{"compound": "orthorhombic PdBa2O3", "space_group": "Immm, #71", "system": "neutral palladium monovacancy, 30-atom cell, from the pure elements", "method": "DFT (r2SCAN)", "remark": "doubtful: it includes the strain energy of another functional's geometry", "defect formation energy [eV]": 2.02}
{"compound": "monoclinic Bi2Sb2Se3Te3", "space_group": "Cm, #8", "system": "neutral selenium monovacancy (site 2 of 3), 30-atom cell, from the pure elements", "method": "rVV10", "defect formation energy [eV]": 2.02}
{"compound": "Ta2Nb3CN4", "space_group": "Cm", "system": "neutral H interstitial, 30-atom cell, from the pure elements", "method": "MACE-MPA-0 (machine-learned potential)", "defect formation energy [eV]": 0.49}
{"compound": "GaAl2Sb3", "space_group": "P3m1", "system": "neutral Sb vacancy (next to 4 Al), 24-atom cell, from the pure elements", "method": "DFT (PBE)", "defect formation energy [eV]": 3.22}
{"compound": "cubic Co2Hf", "space_group": "Fd-3m, #227", "system": "neutral hafnium on the cobalt site, 24-atom cell, Hf-rich", "method": "PET-OMat-S (machine-learned potential)", "defect formation energy [eV]": 0.62}
{"compound": "K2PdC2", "space_group": "P-3m1", "system": "neutral H interstitial, 30-atom cell, from the pure elements", "method": "PET-OMat-S (machine-learned potential)", "defect formation energy [eV]": 0.60}
{"compound": "SnHf2S6", "system": "neutral hafnium monovacancy in a sheet, 27-atom cell, from the pure elements", "method": "PET-OMAD-S (machine-learned potential)", "defect formation energy [eV]": 7.10}
{"compound": "tetragonal Co8NbTi3", "space_group": "P-4m2, #115", "system": "neutral titanium monovacancy (next to 12 Co, 2 Nb and 2 Ti), 24-atom cell, from the pure elements", "method": "PET-OMat-S (machine-learned potential)", "defect formation energy [eV]": 2.88}
{"compound": "A15 Nb3Si", "space_group": "Pm-3n", "system": "neutral Nb vacancy, 32-atom cell, Nb-rich", "method": "PET-MAD-S 1.6 (machine-learned potential)", "defect formation energy [eV]": 1.84}
{"compound": "trigonal VGaRb4F12", "space_group": "P-3m1, #164", "system": "neutral oxygen at an interstitial site, 36-atom cell, from the pure elements", "method": "DFT (LDA)", "remark": "doubtful: it includes the strain energy of another functional's geometry", "defect formation energy [eV]": 1.67}
{"compound": "Mo4S5Te3", "space_group": "P3m1", "system": "neutral Mo vacancy (site 1 of 4), 36-atom cell, from the pure elements", "method": "DFT (r2SCAN)", "remark": "doubtful: it includes the strain energy of another functional's geometry", "defect formation energy [eV]": 4.02}
{"compound": "orthorhombic Ni3RuSi8", "space_group": "Cmmm, #65", "system": "neutral native nickel interstitial, 24-atom cell, from the pure elements", "method": "DFT (LDA)", "remark": "doubtful: it includes the strain energy of another functional's geometry", "defect formation energy [eV]": -0.31}
{"compound": "monoclinic yttrium niobate (YNbO4)", "space_group": "P2/c, #13", "system": "neutral native yttrium interstitial, 24-atom cell, from the pure elements", "method": "DFT (PBE)", "remark": "doubtful: it includes the strain energy of another functional's geometry", "defect formation energy [eV]": 3.47}
{"compound": "cubic spinel germanium nitride", "system": "neutral germanium monovacancy (4-fold site), 28-atom cell, N-rich", "method": "PET-MAD-S 1.6 (machine-learned potential)", "defect formation energy [eV]": 8.24}
{"compound": "tetragonal ZrHfGe2O8", "space_group": "P422, #89", "system": "neutral zirconium on the germanium site, 24-atom cell, from the pure elements", "method": "DFT (PBEsol)", "defect formation energy [eV]": -4.73}
{"compound": "trigonal ordered GaSe0.75S0.25", "space_group": "P3m1, #156", "system": "neutral selenium monovacancy (site 3 of 3), under -2.4% of biaxial strain in the (0001) plane, 32-atom cell, from the pure elements", "method": "PBE+D3(BJ)", "defect formation energy [eV]": 2.47}